First-principles data

With LDA, we obtain for zinc metasilicate (C2/m) (+1% uniaxial strain along [010]) a calculated E_gap of 2.60 eV. Calculations on beta-trisilicon tetranitride (+2% biaxial strain in the (11-20) plane) with LDA yield a calculated E_gap of 3.66 eV. In the lab, unstrained Si3N4 (amorphous) shows a band gap of 4.8 eV (photoelectron spectroscopy). Calculations on RuCo₄Si₁₀ (Immm) (-1.5% biaxial strain in the (001) plane) with r2SCAN yield a calculated E_gap of 0.00 eV. Calculations on a 2D slab of YZrCl₂ with r2SCAN yield a calculated E_gap of 0.00 eV.